clean GaAs (110), reaction In(CH3)3(g) → In(CH3)2* + CH3* (dissociative adsorption; In(CH3)2 goes to the As atom and CH3 to the Ga atom) at two top atoms that face each other across a trough (bare Ga and bare As), 1.35 nm² cell by r2SCAN+rVV10 -> length of the new In-As bond in the product 2.70 Å, length of the new C-Ga bond in the product 2.02 Å